First-principles data

According to PET-OMAD-S (machine-learned potential), orthorhombic Mg7CdGe4O16 (space group Cmm2) (dopants close together) has an interaction energy of the pair (negative for attraction) of -0.066 eV.